Simulation summary

| Formula | Space group | Theory | Theoretical band gap [eV] |
|---|---|---|---|
| orthorhombic NbMoSi2 | Imm2 | PBEsol+DMFT | 0.00 |